First-principles data

DFT-PBEsol predicts that the (100) surface plane of tetragonal AgCuTeO (P4/nmm) (7.5 Å thick) (remark: doubtful: this method may have relaxed the cell to another structure than the given one) has a near-Fermi-level density of states (DOS, window half-width ≈ 0.2 eV) of 0.567 states/eV per atom. hybrid DFT (HSE06) gives Sn substituting for Ga (next to 4 As) in Ga8P3As3Sb2 (Amm2) (1 in 16) (remark: doubtful: it includes the strain energy of another functional's geometry) a substitution energy E$_{sub}$ of 1.68 eV. BEEF-vdW gives a P substitutional on As (site 1 of 2) in hexagonal Sc$_{4}$As$_{3}$Te (P6$_{3}$/mmc) (1 of 18 replaced) a near-Fermi-level density of states (DOS, window half-width ≈ 0.4 eV) of 0.325 states/eV per atom. DFT (r2SCAN) gives orthorhombic La$_{5}$Ir$_{2}$Sn (Fmmm) a near-Fermi-level density of states (DOS, window half-width ≈ 0.4 eV) of 0.902 states/eV per atom. DFT-PBEsol gives a neutral N interstitial in hexagonal Ca$_{3}$AsP$_{2}$ (P$\bar{6}$2m) (36-atom simulation cell) a calculated maximum gap around the Fermi energy of 0.253 eV and a calculated energy separation between the highest filled and lowest empty states of 0.000 eV. DFT-PBEsol predicts that tetragonal Ti$_{2}$FePt (P4/mmm) has an enthalpy of formation of -0.65 eV/atom. PET-MAD-S 1.6 (machine-learned potential) gives BeTlBr3 (C2/m) a lowest optical phonon frequency at Γ (imaginary shown as negative) of 20.35 cm⁻¹. hybrid DFT (HSE06) gives triclinic Ba$_{3}$AlSb$_{2}$SO$_{8}$ (P$\bar{1}$) (closely spaced impurity pair) a near-Fermi-level density of states (DOS, window half-width ≈ 0.4 eV) of 0.081 states/eV per atom. r2SCAN+D3(BJ) predicts that monoclinic NbMoSe$_{4}$ (Cm) has a near-Fermi-level density of states (DOS, window half-width ≈ 0.4 eV) of 0.391 states/eV per atom. r2SCAN+SOC gives a Bi substitutional on Sn (site 3 of 3) in trigonal NbSn$_{3}$S$_{7}$Se (P3m1) (1 of 9 replaced) (remark: doubtful: it includes the strain energy of another functional's geometry) a substitution energy E$_{sub}$ of 1.79 eV. DFT-PBEsol predicts that a neutral vacancy on the C sublattice (site 2 of 3) in monoclinic Zr$_{6}$C$_{5}$O (C2/m) (36-atom supercell, referenced to the pure elements) has a defect formation energy of 1.48 eV. MS0 gives the (010) surface plane of orthorhombic Hf$_{2}$TiN (Immm) (6.1 Å thick) a workfunction of 3.33 eV.